Computed values

Calculations on Ti substituting for Zr in Sc3ZrSn2N2 [P3m1] (1 in 4) with r2SCAN+SOC (remark: doubtful: it includes the strain energy of another functional's geometry) yield a substitution energy of 0.4 eV.